First-principles data

Cd2HgZnSe4 (space group Cm), +1.6% biaxial strain in the (001) plane by r²SCAN (remark: without LO-TO splitting) → highest zone-center phonon 199 cm-1
NaLa₂RuO₆ (space group #12) by SevenNet-l3i5 (machine-learned potential) (remark: not the ground state; without LO-TO splitting) → highest zone-center phonon 640 cm-1
Sc2S3 (space group R-3) by r²SCAN (remark: without LO-TO splitting) → highest zone-center phonon 353 cm-1
PtPdAgIn (space group #47) by vdW-DF2 (remark: without LO-TO splitting) → highest zone-center phonon 149 cm-1
CaBi2O4 (space group R-3m), on the lattice of SrBi2O4 by rVV10 (remark: without LO-TO splitting) → highest zone-center phonon 632 cm-1
Ba₂MnTeO₆ (space group #225), (001) plane strained biaxially by -0.75% by HSE (remark: not the ground state; without LO-TO splitting) → highest zone-center phonon 721 cm-1
KY₂F₇ (space group #65) by GGA-PBEsol (remark: without LO-TO splitting) → highest zone-center phonon 508 cm-1
HgAs₂ (space group #69) by rev-vdW-DF2 (remark: without LO-TO splitting) → highest zone-center phonon 244 cm-1